## pristine Ru(0001) after an uptake of 5.3 Cl atoms nm⁻², recoil ejection of RuCl from the surface, kick along the outward normal to the group fragment of 1 Ru and 1 Cl as a whole with ligands that it shared with its neighbours, which has 9 Ru-Ru and 2 Cl-Ru bonds to the surface and whose Ru lies 1.96 Å below the highest atom, 0.76 nm² cell at 0 K
r2SCAN molecular dynamics results
remark: this method missed its lab check on differences between elements' cohesive energies; the threshold for a recoil of one of its atoms alone could be quite different
recoil energy at the ejection threshold: 9.08 eV
threshold recoil energy divided by the unrelaxed removal energy: 1.07